{"compound": "Tl2Ba4Cu2HgO10", "space_group": "I4/mmm, #139", "method": "DFT (r2SCAN)", "minimum copper–oxygen bond distance d_min [Å]": 1.94, "minimum mercury–oxygen bond distance d_min [Å]": 1.98, "minimum thallium–oxygen bond distance d_min [Å]": 1.99, "minimum barium–oxygen bond distance d_min [Å]": 2.71}
{"compound": "NbV2Ga4", "space_group": "I4/mmm, #139", "method": "DFT (r2SCAN)", "shortest Ga–Ga distance [Å]": 2.53, "shortest V–V distance [Å]": 2.58, "minimum niobium–gallium bond distance d_min [Å]": 2.72}
{"compound": "C16H12FNO2S", "space_group": "P-1, #2", "method": "r2SCAN+rVV10", "minimum carbon–hydrogen bond distance d_min [Å]": 1.08, "minimum carbon–nitrogen bond distance d_min [Å]": 1.16, "shortest C–C distance [Å]": 1.39, "minimum oxygen–sulfur bond distance d_min [Å]": 1.42, "minimum sulfur–fluorine bond distance d_min [Å]": 1.59}
{"compound": "hexagonal GdCl3", "method": "DFT (r2SCAN)", "minimum gadolinium–chlorine bond distance d_min [Å]": 2.82}
{"compound": "Rb3MgPa3S8", "space_group": "R-3m, #166", "method": "r2SCAN+rVV10", "minimum magnesium–sulfur bond distance d_min [Å]": 2.70, "minimum protactinium–sulfur bond distance d_min [Å]": 2.75, "minimum rubidium–sulfur bond distance d_min [Å]": 3.30}
{"compound": "CeAl4C4", "space_group": "I4/m, #87", "method": "DFT (r2SCAN)", "minimum aluminum–carbon bond distance d_min [Å]": 1.97, "minimum cerium–carbon bond distance d_min [Å]": 2.74}
{"compound": "Sr2GdWO6", "space_group": "C2/m, #12", "method": "r2SCAN+U", "minimum tungsten–oxygen bond distance d_min [Å]": 1.92, "minimum gadolinium–oxygen bond distance d_min [Å]": 2.26, "minimum strontium–oxygen bond distance d_min [Å]": 2.54}
{"compound": "Rb2NaInI4", "space_group": "P2/m, #10", "method": "r2SCAN+rVV10", "minimum sodium–iodine bond distance d_min [Å]": 3.30, "minimum indium–iodine bond distance d_min [Å]": 3.45, "minimum rubidium–iodine bond distance d_min [Å]": 3.56}